Computed values

ordered MgSe$_{0.25}$Te$_{0.75}$ (Cm), Cu$_{\mathrm{i}}^{×}$, 32 atoms per supercell by PBE (remark: doubtful: the moment doesn't fit the electron count, so bands are partly filled on this k-mesh) => net spin moment of the cell 0.778 μB, largest spin moment on one atom 0.118 μB
PbSiGe$_2$ (Pmn2$_1$) by PET-OMAD-S (machine-learned potential) => formation energy 0.18 eV per atom
CdCl$_2$, Br$_{\mathrm{Cl}}$ in a sheet, 1 of 24 replaced by LDA (remark: doubtful: it includes the strain energy of another functional's geometry) => substitution energy 0.21 eV
pyrite-type RhTe$_2$, Rh$_{\mathrm{Te}}^{×}$, 24 atoms per supercell by r2SCAN => mean outward shift of the defect site's first shell of neighbours -0.067 Å, largest shift of a host atom 0.350 Å
Co, (110) film, about 9 Å thick by PBEsol => work function 4.55 eV
TiCr2Mo3N6 (P-31m) by PBE => formation energy -0.65 eV per atom
NaFeAs(100) surface (P4/nmm), 9.8 Å slab by PBEsol (remark: doubtful: it includes the strain energy of another functional's geometry) => surface energy 1.24 J/m²
B2 MnPd by LDA (remark: not the ground state) => density of states within about 0.2 eV of the Fermi level 0.666 states/eV per atom, spin polarisation near the Fermi level -60.59 %, largest spin moment on one atom 3.737 μB; vs experiment: MnPd (CuAuI type, P4/mmm): ordered moment = 4.4 μB (for Mn, 298 K, neutron diffraction)